Simulation summary

formula & symmetry & case & functional & remark & result \\
\hline
ordered Hf₀.₅Zr₀.₅O₂ & Pc, monoclinic & W_{Hf}, polar orthorhombic phase, Hf and Zr in alternate (001) planes, charge +1, spin 1/2, about C1 symmetry, nucleus: Zr with 7 O at 2.03 to 2.28 Å, 3.49 Å from the atom with the most spin & PBEsol on HSE06 geometries & not checked against measurements & CQ(⁹¹Zr) 23.5 MHz \\
monoclinic ZrO2 & P21/c & La on Zr's site next to N on O's site, charge +1, spin 1/2, on the O site with 3 Zr at a mean 2.09 Å, about C1 symmetry, nucleus: Zr with 6 O at 2.06 to 2.29 Å and 1 N at 2.31 Å, 2.31 Å from the atom with the most spin & DD-PBE0 on HSE06 geometries & - & CQ(⁹¹Zr) 35.5 MHz; spin-up minus spin-down electron count in the atom's Voronoi cell -0.007 electrons \\